{"compound": "beta-MgPd3", "space_group": "Pm-3m", "system": "at the lattice parameters of TiPd3", "method": "LDA", "density of states within about 0.2 eV of the Fermi energy [states/eV per atom]": 0.938, "average band velocity magnitude at EF [10⁵ m/s]": 3.420}
{"compound": "hcp Re", "space_group": "P63/mmc", "system": "+2.4% biaxial strain in the (0001) plane", "method": "r2SCAN", "density of states within about 0.2 eV of the Fermi energy [states/eV per atom]": 0.884, "average band velocity magnitude at EF [10⁵ m/s]": 4.539, "elastic strain energy [meV per atom]": 36.69, "avg. in-plane stress (+ = tension) [GPa]": 15.72}
{"compound": "WN", "space_group": "P63/mmc", "method": "PBE", "density of states within about 0.2 eV of the Fermi energy [states/eV per atom]": 0.681, "average band velocity magnitude at EF [10⁵ m/s]": 4.245}
{"compound": "Pt2Al3", "space_group": "P-3m1", "system": "-0.5% uniaxial strain along [0001]", "method": "PBEsol", "density of states within about 0.2 eV of the Fermi energy [states/eV per atom]": 0.174, "direction-averaged Drude plasma frequency [eV]": 5.436, "in-plane Drude plasma frequency [eV]": 5.917, "ωp ∥ c [eV]": 4.316, "(ρλ)_avg over directions [10⁻¹⁶ Ω m²]": 17.07, "ρλ figure of merit for basal-plane transport [10⁻¹⁶ Ω m²]": 14.39}
{"compound": "AlB2-type ScB2", "space_group": "P6/mmm", "method": "r2SCAN", "density of states within about 0.2 eV of the Fermi energy [states/eV per atom]": 0.281, "average band velocity magnitude at EF [10⁵ m/s]": 6.316}
{"compound": "delta-WC", "system": "under biaxial strain of +1% in the (0001) plane", "method": "PBEsol", "density of states within about 0.2 eV of the Fermi energy [states/eV per atom]": 0.154, "average band velocity magnitude at EF [10⁵ m/s]": 5.246, "direction-averaged Drude plasma frequency [eV]": 3.330, "in-plane Drude plasma frequency [eV]": 3.464, "ωp ∥ c [eV]": 3.045, "(ρλ)_avg over directions [10⁻¹⁶ Ω m²]": 24.24}
{"compound": "tetragonal MoPd3", "space_group": "I4/mmm", "method": "PBE", "density of states within about 0.2 eV of the Fermi energy [states/eV per atom]": 0.802, "average band velocity magnitude at EF [10⁵ m/s]": 3.601}
{"compound": "ε-ZrH2", "system": "under 15 GPa", "method": "LDA", "density of states within about 0.2 eV of the Fermi energy [states/eV per atom]": 0.151, "average band velocity magnitude at EF [10⁵ m/s]": 5.356}
{"compound": "tetragonal Ti3NbCN3", "space_group": "P4mm", "method": "r2SCAN+SOC", "density of states within about 0.2 eV of the Fermi energy [states/eV per atom]": 0.388}
{"compound": "hexagonal YGa2", "space_group": "P6/mmm", "method": "MS2", "density of states within about 0.2 eV of the Fermi energy [states/eV per atom]": 0.398, "average band velocity magnitude at EF [10⁵ m/s]": 6.650}
{"compound": "tetragonal TiWC", "space_group": "I-4m2", "method": "PBE", "density of states within about 0.2 eV of the Fermi energy [states/eV per atom]": 0.575}
{"compound": "Ag", "space_group": "Fm-3m", "method": "MS2", "remark": "doubtful", "density of states within about 0.2 eV of the Fermi energy [states/eV per atom]": 0.262}